DFT results

CaCoNi3O8 (R-3m) / PBEsol / formation energy per atom -1.27 eV/atom
Mg6SnAl (P4/mmm) / SevenNet-0 (machine-learned potential) / cell volume per atom 21.9 Å³/atom
W2MoSiC4 (P3m1), 30% unlike-species pairs, P3m1 ordering / r2SCAN / formation energy per atom 0.33 eV/atom
ZrRuCoGe (F-43m) / PBEsol / bulk modulus 206 GPa
Ba2Pt2Au2BiAsSb2 (Pm) / PBEsol / cell volume per atom 24.3 Å³/atom
LaCo2SiN (Cmcm) / revTPSS / density of electronic states g(E) within roughly 0.2 eV on either side of the Fermi level 1.016 states/eV per atom
In4NPAs2 (P3m1), at 2 GPa / PET-MAD-S 1.6 (machine-learned potential) / cell volume per atom 23.6 Å³/atom
ordered Sr0.5Ca0.5RuO3 (P4/mmm), lattice parameters set to SrCaSn2O6 values / PBEsol / magnetic moment 0.41 μB/atom